compound & space group & method & volume [Å³/atom] \\
\hline
Ta₂NbW₂Al₄ & C2/m, #12 & DFT (PBEsol) & 16.0 \\